Computed values

loss of N(CH3)2 from Ta(N(CH3)2)4(NH3)* to give Ta(N(CH3)2)3(NH3)* + N(CH3)2* on N-terminated ε-TaN(10-11) by optB88-vdW//rev-vdW-DF2 (remark: this method puts whole depositions too far uphill) => ΔrE for separately adsorbed species -2.30 eV
protolytic elimination of CH4 from Al(CH3)2Cl + HBr to form Al(CH3)BrCl in the gas phase by transition-state theory with Eckart tunneling on CCSD(T)//ωB97X-D3(BJ) (remark: the same calculation in ωB97M-V missed its lab check on rates; its basis overbinds saddles with such heavy atoms, so the barrier is probably too low) => log10 of the high-pressure-limit rate constant (cm³ molecule⁻¹ s⁻¹) at 100 °C -15.4, log10 of the high-pressure-limit rate constant (cm³ molecule⁻¹ s⁻¹) at 200 °C -14.9, log10 of the high-pressure-limit rate constant (cm³ molecule⁻¹ s⁻¹) at 300 °C -14.5, log10 of the high-pressure-limit rate constant (cm³ molecule⁻¹ s⁻¹) at 400 °C -14.3
amorphous InGaZnO4 quenched at 3 K/ps, O atom (of those within 4 Å) whose 1s level changes most at an O vacancy (charge 0) by LAK on r2SCAN geometries (remark: such values missed their lab check; a learned potential made the glass; some sites may ionize in a larger cell; some sites include a lasting rearrangement of the glass) => mean absolute nuclear quadrupole coupling constant C_Q of oxygen-17 across 31 sites 3.70 MHz, smallest absolute ¹⁷O quadrupole coupling constant C_Q among 31 sites 1.38 MHz, upper end of the range of ¹⁷O C_Q magnitudes across 31 sites 5.37 MHz, SD (1σ) of abs(C_Q) for ¹⁷O over 31 sites 1.08 MHz, 5-site mean of the magnitude of C_Q = eQV_zz/h for O-17 bound to 1 In and 2 Ga 4.83 MHz
In-Ga-Zn oxide (amorphous, 3:1:2 metal atomic ratio), In atom (bonded to 5 O; 3.95 Å from the defect) at interstitial H (charge -1; as a hydroxyl; nearest metals Ga at 2.4 Å, Ga at 2.5 Å, In at 2.6 Å, In at 2.7 Å and Zn at 3.2 Å) by HSE06 on r2SCAN geometries (remark: such values missed their lab check, which had only other elements; a learned potential made the glass; it may ionize in a larger cell; metals trap two of the electrons, and in HSE06 such forms are almost never as stable as charge +1) => ¹¹⁵In NQCC (C_Q) -86 MHz
rutile titanium dioxide, Ru_{Ti}, charge 0, spin 1, about D2h symmetry, nucleus: O with 1 Ru at 1.95 Å and 2 Ti at 1.99 Å, 1.95 Å from the atom with the most spin, mean of 2 alike by DFT-HSE06 => p contribution to the site's PAW-sphere spin magnetisation 0.070 electrons
A-type lanthanum oxide, Al_{La}-O_{i} associate, charge -2, atom: Al with 4 O at 1.77 to 1.82 Å, part of the defect by r2SCAN ΔSCF (remark: such values missed their lab check, which had only other elements) => Al 2p core-level shift with respect to Al_La in the 0 charge state -0.25 eV, initial-state Al 2p binding-energy shift with respect to the Al_La defect with charge 0 -0.24 eV, final-state relaxation contribution to the Al 2p BE shift (reference: Al on the La sublattice at charge 0) -0.01 eV
SiGe cluster model GeH(SiH3)2-H undergoing Ge-H oxidation by aqueous HO2⁻, 3 additional explicit water molecules, 1 M etchant, single-step oxidation by ωB97M-V/SMD//B3LYP-D4 (remark: this method missed its lab check; probably too high, as this functional overestimates saddles with a long O-O bond; ωB97M-V's barriers for Ge and SiGe are far above those from measured etch rates) => gas-phase electronic energy component of the Gibbs free energy of activation at 25 °C 57.4 kJ/mol, continuum solvation contribution to ΔG‡ at 25 °C 28.4 kJ/mol, ZPE correction to the activation free energy at 25 °C -3.2 kJ/mol, ΔH‡_thermal (25 °C, excl. ZPE) 2.4 kJ/mol, −TΔS contribution to ΔG‡ at 25 °C 46.4 kJ/mol
the aqueous cleavage of the Si-O bond of Si(NH2)3-OSiH3 (a cluster model of silicon oxynitride) by HO2⁻ (keeping its O-O bond), 3 further explicit waters, etchant at 1 mol/L, associative path by r2SCAN-D4/SMD//B3LYP-D4 (remark: this method missed its lab check) => Gibbs free energy of association of the separated reactants into the reactant complex at 25 °C 10.4 kJ/mol, ΔG at 25 °C from the separated reactants to the first transition state (Si–O bond formation with hydrogen transfer) 48.4 kJ/mol, relative Gibbs energy of intermediate 1 (adduct, 25 °C, separated reactants = 0) 7.3 kJ/mol, TS2 free energy referenced to the free reactants (H-transfer step, T = 25 °C) 6.9 kJ/mol, ΔG(IM2) relative to isolated reactants (adduct, T = 25 °C) -20.8 kJ/mol, Gibbs energy of the third activated complex (Si-O bond forming) minus the summed Gibbs energies of the individual reactants at 25 °C 42.2 kJ/mol
cubic ScAl in Pm-3m, Cl at a vacancy of Al near Al on Sc's site by RPBE (remark: not checked against measurements; may depend on the cell's size) => formation energy relative to the Cl_Sc substitution -0.09 eV
tetragonal hafnium silicate in I4_1/amd, La_{Hf}, charge 0, spin 1/2, about C1 symmetry, nucleus: O with 1 Si at 1.65 Å and 1 Hf at 2.09 Å, with the most spin by r2SCAN on HSE06 geometries (remark: the defect's images may have set the spin's place; in a test radical the isotropic part was over 25% off the all-electron value) => a_iso(¹⁷O) -78.3 MHz, uniaxial hyperfine constant b of the oxygen-17 nucleus (A∥ = a + 2b) -81.3 MHz
borosilicate glass B-O scission by H3PO4 (aqueous, cluster model B(OH)2-OSi(OH)3), 4 additional explicit water molecules, 1 M etchant, associative mechanism by ωB97M-V/SMD//B3LYP-D4 (remark: this method missed its lab check) => Gibbs free energy of association of the separated reactants into the reactant complex at 25 °C 14.8 kJ/mol, Gibbs free energy change at 25 °C from the separated reactants to transition state 1 (B-O bond-forming step) 35.2 kJ/mol, relative Gibbs energy of intermediate 1 (adduct, 25 °C, separated reactants = 0) 29.7 kJ/mol, TS2 free energy referenced to the free reactants (H-transfer step, T = 25 °C) 48.3 kJ/mol, ΔG(IM2) relative to isolated reactants (adduct, T = 25 °C) 44.7 kJ/mol, free energy of the third transition state (B-O bond breaking) with respect to the isolated reactants at 25 °C 51.5 kJ/mol
OH-terminated amorphous SiO2 (4.1 OH nm⁻²), band of the Si-O stretch of OH bonded to Hf and Si (one mode per cell) at the reacting site after the step (O)2HfCl2* + H2O → (O)2HfCl(OH)* + HCl (earlier: HfCl4 binds at O-H and loses Cl as HCl, then the grafted group loses Cl as HCl to another O-H), A_cell = 1.5 nm² by HSE06-D3(BJ) (remark: not checked against measurements; one small patch, and a learned potential made the glass; the product may have lower forms) => infrared intensity per cell for polarization perpendicular to the surface 34 km/mol
H-terminated Si(100)-(2×1) (one H per dimer atom), band of the bend of SiH bonded to three Si (12 modes per cell) at the reacting site before the step Si-H* + Ru(EtCp)(dmpd) → Si-Ru(EtCp)* + Hdmpd (dmpd = 2,4-dimethylpentadienyl), A_cell = 1.2 nm² by r2SCAN+rVV10 (remark: not checked against measurements) => infrared intensity per cell for polarization perpendicular to the surface 1.2 km/mol
cubic molybdenum in Im-3m, cleavage fracture on a (100) plane decorated with Zn_Mo substitutional defects, 1 Zn per 4 primitive in-plane unit cells (planar density 2.52 × 10¹⁴ cm⁻²), electrically neutral cell, fracture plane between layers initially 1.58 Å apart by DFT-r2SCAN (remark: r2SCAN probably overstates the clean faces' magnetism) => cohesive stress at a rigid separation of 0.25 Å 27.6 GPa, cohesive stress at a rigid separation of 0.45 Å 37.1 GPa, cohesive stress at a rigid separation of 0.65 Å 39.2 GPa, cohesive stress at a rigid separation of 0.9 Å 36.2 GPa, cohesive stress at a rigid separation of 1.4 Å 25.0 GPa, cohesive stress at a rigid separation of 2.2 Å 10.9 GPa
gallium zinc oxide (amorphous, 1 Ga per 1 Zn), O atom (neighbours Ga at 1.81 Å (which has 4 O), Zn at 1.88 Å (4 O), Zn at 1.96 Å (4 O)), pristine, quenched model 5, 1 eV broadening, energies calibrated against the measured ZnO peak by r2SCAN with half a core hole (remark: not checked against measurements; a learned potential made the glass) => σ_peak of the O K-edge absorption (single peak) 1.40 Mb
ZrSiO4 in I41/amd, Al on Si's site next to F on O's site, charge 0, atom: F with 1 Al at 1.76 Å and 2 Zr at 2.21 to 2.44 Å, part of the defect by DFT-r2SCAN => ground-state partial charge on fluorine from Bader analysis -0.85 e